Simulation summary

A Zn atom (bonded to 4 O at 1.89 to 2.08 Å) in low-density amorphous structure of InGaZnO4 at 4.75 grams per cubic centimetre (undefected host, quenched structure no. 3) was studied in r2SCAN meta-GGA (remark: such values missed their lab check; a learned potential made the glass; the sign means little, as η is near 1), where its quadrupole coupling C_Q of ⁶⁷Zn equals -21.4 MHz and its field-gradient asymmetry η equals 0.95.

A Zn atom (bonded to 4 O at 1.95 to 2.02 Å) in amorphous phase of In-Ga-Zn-O with 1:3:2 cation stoichiometry (undefected host, quenched structure no. 1) was studied in r²SCAN with semicore states (remark: such values missed their lab check; a learned potential made the glass), where its quadrupole coupling C_Q of ⁶⁷Zn equals 24.9 MHz.

Within r²SCAN with semicore states, a Zn atom (bonded to 4 O at 1.89 to 2.03 Å) in amorphous phase of In-Ga-Zn-O with 4:2:3 cation stoichiometry (undefected host, quenched structure no. 6) (remark: such values missed their lab check; a learned potential made the glass) is found to have a quadrupole coupling C_Q of ⁶⁷Zn of 25.9 MHz.

Within HSE06 on r²SCAN geometries, a Zn atom (bonded to 4 O at 1.94 to 2.08 Å) (the lower in coupling of 2 such) in non-crystalline In-Zn oxide of metal composition In:Zn = 1:3 (undefected host, quenched structure no. 4) (remark: such values missed their lab check; a learned potential made the glass) is found to have a quadrupole coupling C_Q of ⁶⁷Zn of 20.3 MHz.

A Zn atom (with a share of the trapped electrons; neighbours O at 1.93, 2.03 and 2.17 Å; nearest metal Zn at 2.41 Å; 2.7 Å from the defect) at interstitial H (charge -1; as a hydroxyl; nearest metals Zn at 2.3 Å, Zn at 2.4 Å, Zn at 2.5 Å, In at 2.5 Å and Zn at 2.7 Å) in amorphous In-Ga-Zn oxide (In:Ga:Zn = 2:1:3) was studied in HSE06 on r²SCAN geometries (remark: such values missed their lab check; a learned potential made the glass; it may ionize in a larger cell; metals trap two of the electrons, and in HSE06 such forms are almost never as stable as charge +1; includes a lasting rearrangement of the glass), where its quadrupole coupling C_Q of ⁶⁷Zn equals 25.3 MHz and its field-gradient asymmetry η equals 0.44.

Within r2SCAN meta-GGA, a Zn atom (bonded to 4 O; 3.49 Å from the defect) at interstitial H (charge -1; as a hydroxyl; nearest metals Zn at 2.4 Å, Zn at 2.5 Å, Ga at 2.5 Å, Ga at 2.8 Å and In at 3.2 Å) in amorphous phase of In-Ga-Zn-O with 1:1:4 cation stoichiometry (remark: such values missed their lab check; a learned potential made the glass; it may ionize in a larger cell; metals trap two of the electrons, and in HSE06 such forms are almost never as stable as charge +1; includes a lasting rearrangement of the glass) is found to have a quadrupole coupling C_Q of ⁶⁷Zn of 25.3 MHz and a field-gradient asymmetry η of 0.33.

A Zn atom (bonded to 4 O; 3.38 Å from the defect) at an O vacancy holding two H (charge +2; as one H on metal and a hydroxyl; the missing O was bonded to 2 In and 1 Ga; nearest metals In at 2.1 Å, In at 2.4 Å, Ga at 2.4 Å, Ga at 3.2 Å and Zn at 3.5 Å) in amorphous phase of In-Ga-Zn-O with 3:1:2 cation stoichiometry was studied in LAK on r²SCAN geometries (remark: such values missed their lab check; a learned potential made the glass; the sign means little, as η is near 1), where its quadrupole coupling C_Q of ⁶⁷Zn equals 38.8 MHz.

Within HSE06 on r²SCAN geometries, a Zn atom (bonded to 4 O at 1.87 to 2.03 Å) in amorphous phase of In-Ga-Zn-O with 5:1:6 cation stoichiometry (undefected host, quenched structure no. 3) (remark: such values missed their lab check; a learned potential made the glass) is found to have a quadrupole coupling C_Q of ⁶⁷Zn of -20.7 MHz.

A Zn atom (bonded to 4 O at 1.94 to 2.20 Å) in amorphous phase of In-Ga-Zn-O with 3:2:1 cation stoichiometry (undefected host, quenched structure no. 2) was studied in r²SCAN with semicore states (remark: such values missed their lab check; a learned potential made the glass), where its quadrupole coupling C_Q of ⁶⁷Zn equals 25.5 MHz.

A Zn atom (bonded to 4 O at 1.88 to 2.02 Å) in amorphous In-Ga-Zn oxide (In:Ga:Zn = 1:3:6) (defect-free, quenched sample 3) was studied in r²SCAN with semicore states (remark: such values missed their lab check; a learned potential made the glass; the sign means little, as η is near 1), where its quadrupole coupling C_Q of ⁶⁷Zn equals 21.3 MHz.

A Zn atom (bonded to 4 O; 3.81 Å from the defect) at an O vacancy holding one H (charge +1; as H on metal; the missing O was bonded to 1 Ga and 3 Zn; nearest metals Zn at 1.5 Å, Zn at 2.1 Å, Zn at 2.1 Å, Ga at 2.4 Å and Zn at 3.4 Å) in non-crystalline Ga-Zn oxide of metal composition Ga:Zn = 1:5 was studied in HSE06 on r²SCAN geometries (remark: such values missed their lab check; a learned potential made the glass), where its quadrupole coupling C_Q of ⁶⁷Zn equals 24.4 MHz.

Within HSE06 on r²SCAN geometries, a Zn atom (bonded to 4 O; 3.87 Å from the defect) at an O vacancy (charge +2; the missing O was bonded to 1 In and 3 Zn; nearest metals Zn at 2.0 Å, Zn at 2.0 Å, Zn at 2.3 Å, In at 2.4 Å and In at 3.3 Å) in amorphous phase of In-Ga-Zn-O with 1:1:2 cation stoichiometry (remark: such values missed their lab check; a learned potential made the glass; includes a lasting rearrangement of the glass) is found to have a quadrupole coupling C_Q of ⁶⁷Zn of -23.8 MHz.

Within LAK on r²SCAN geometries, a Zn atom (bonded to 5 O; 2.74 Å from the defect) at an O vacancy (charge 0; the missing O was bonded to 2 In and 1 Ga; nearest metals Ga at 1.6 Å, In at 1.9 Å, In at 2.6 Å, Zn at 2.7 Å and Zn at 2.9 Å) in amorphous In-Ga-Zn oxide (In:Ga:Zn = 2:1:1) (remark: such values missed their lab check; a learned potential made the glass) is found to have a quadrupole coupling C_Q of ⁶⁷Zn of 9.1 MHz.

A Zn atom (bonded to 4 O; 3.68 Å from the defect) at interstitial H (charge -1; as a hydroxyl; nearest metals Zn at 2.5 Å, Zn at 2.5 Å, In at 2.5 Å, Zn at 2.6 Å and Zn at 2.8 Å) in non-crystalline In-Zn oxide of metal composition In:Zn = 1:2 was studied in r2SCAN meta-GGA (remark: such values missed their lab check; a learned potential made the glass; metals trap two of the electrons, and in HSE06 such forms are almost never as stable as charge +1), where its quadrupole coupling C_Q of ⁶⁷Zn equals -22.5 MHz and its field-gradient asymmetry η equals 0.31.

A Zn atom (bonded to 4 O; 2.41 Å from the defect) at interstitial H (charge -1; as a hydroxyl; nearest metals Zn at 2.4 Å, Ga at 2.5 Å, In at 2.5 Å, In at 3.0 Å and Ga at 3.2 Å) in amorphous phase of In-Ga-Zn-O with 2:2:1 cation stoichiometry was studied in r2SCAN meta-GGA (remark: such values missed their lab check; a learned potential made the glass; it may ionize in a larger cell; metals trap two of the electrons, and in HSE06 such forms are almost never as stable as charge +1), where its quadrupole coupling C_Q of ⁶⁷Zn equals -23.6 MHz and its field-gradient asymmetry η equals 0.20.

A Zn atom (bonded to 4 O; 3.24 Å from the defect) at an O vacancy (charge +2; the missing O was bonded to 2 In and 2 Zn; nearest metals Zn at 2.3 Å, In at 2.5 Å, In at 2.7 Å, Zn at 3.1 Å and Zn at 3.2 Å) in non-crystalline In-Zn oxide of metal composition In:Zn = 1:1 was studied in LAK on r²SCAN geometries (remark: such values missed their lab check; a learned potential made the glass), where its quadrupole coupling C_Q of ⁶⁷Zn equals 30.6 MHz.

A Zn atom (bonded to 4 O at 1.95 to 2.05 Å) (the lower in coupling of 2 such) in non-crystalline In-Zn oxide of metal composition In:Zn = 2:1 (undefected host, quenched structure no. 1) was studied in r²SCAN with semicore states (remark: such values missed their lab check; a learned potential made the glass), where its quadrupole coupling C_Q of ⁶⁷Zn equals 17.5 MHz.

Within LAK on r²SCAN geometries, a Zn atom (bonded to 5 O at 1.94 to 2.33 Å) in non-crystalline Ga-Zn oxide of metal composition Ga:Zn = 1:1 (undefected host, quenched structure no. 2) (remark: such values missed their lab check; a learned potential made the glass) is found to have a quadrupole coupling C_Q of ⁶⁷Zn of 35.3 MHz.